{"compound": "tetragonal Hf4NbN4", "space_group": "I4/m, #87", "system": "(001) slab, 6.8 Å slab", "method": "HSEsol", "remark": "doubtful: it includes the strain energy of another functional's geometry", "surface energy σ [J/m²]": 1.94}
{"compound": "tetragonal LaCoBC", "space_group": "P4/nmm, #129", "system": "(100) slab, 9.3 Å slab", "method": "DFT-PBEsol", "surface energy σ [J/m²]": 1.56}
{"compound": "monoclinic WTiO4", "space_group": "P21, #4", "system": "(001) slab, 5.1 Å slab", "method": "MACE-MPA-0 (machine-learned potential)", "remark": "doubtful", "surface energy σ [J/m²]": 1.44}
{"compound": "orthorhombic Pb4CdS5", "space_group": "Immm, #71", "system": "(100) slab, 8.2 Å slab", "method": "rev-vdW-DF2", "remark": "doubtful: it includes the strain energy of another functional's geometry", "surface energy σ [J/m²]": 0.49}